{"compound": "bare TiN (100) substrate", "system": "C atom (bonded to H and 2 N; C-N 1.32 to 1.34 Å) of intact adsorbed 1,2,4-triazole, at a coverage of 0.86/nm²", "method": "r²SCAN ΔSCF on r²SCAN+rVV10 geometries", "remark": "not checked against measurements", "initial-state part of the C 1s shift (relative to C bonded to H and 2 N in gaseous triazole, 1.32 and 1.34 Å from its heavy neighbours, after adding the adsorbate-free surface's work function) [eV]": 0.42}